trigonal Al4 Mg1 Y1 (No. 164), (10-10) facet, 4.8 Å film by HSEsol (remark: doubtful: it includes the strain energy of another functional's geometry) -> specific surface energy 1.12 J m⁻²
HfVS2Se2 (C2/m), sheet, 1 layer by rVV10 -> cleavage energy 0.43 J m⁻²
monoclinic P3 Tc2 (No. 12) by hybrid DFT (HSE06) -> calculated energy gap 0.00 eV
monoclinic Ga1 In1 La2 O6 (No. 14) by DFT (r2SCAN) (remark: doubtful) -> harmonic mean of the directional hole effective masses 2.939 m0
Rb2RuI6 (Fm-3m), (111) surface, 12.7 Å film by HISS -> electron affinity χ 4.71 eV
hexagonal Al3 Rh1 (No. 194) by WC -> density of states N(E) averaged over approximately E_F ± 0.4 eV 0.220 states/eV per atom
rhombohedral In1 Ni3 S2 Sn1 (No. 166) by DFT-PBEsol -> density of states N(E) averaged over approximately E_F ± 0.4 eV 0.483 states/eV per atom
tetragonal Ir2 Si2 Sr1 (No. 129) by DFT-PBEsol -> elastic stiffness constant C33 197.3 GPa, elastic stiffness constant C44 66.14 GPa, polycrystalline Poisson's ratio ν (Hill average) 0.327, longitudinal wave velocity of the polycrystalline aggregate 4.775 km/s, transverse wave speed c_T in a polycrystalline solid 2.421 km/s, Debye characteristic temperature from elastic data 312.3 K
CrB-type tantalum monoboride, B-site Cl (ClB), 12.5% Cl by DFT (r2SCAN) -> density of states N(E) averaged over approximately E_F ± 0.4 eV 0.304 states/eV per atom
tetragonal As1 Sb4 Y5 (No. 139) by SevenNet-0 (machine-learned potential) -> G_Hill 22.91 GPa, E_VRH 61.20 GPa, elastic stiffness constant C11 89.03 GPa, elastic stiffness constant C12 64.23 GPa, elastic stiffness constant C13 30.13 GPa, elastic stiffness constant C33 132.5 GPa
orthorhombic Cu1 Ge3 V12 (No. 47), neutral vanadium vacancy (Vac_V) (site 3 of 5), 32-atom cell by DFT (r2SCAN) -> density of states N(E) averaged over approximately E_F ± 0.4 eV 1.134 states/eV per atom
tetragonal Co1 Ru1 Sc1 Zr1 (No. 99), (110) facet, 9.0 Å film by DFT-PBEsol -> specific surface energy 2.13 J m⁻²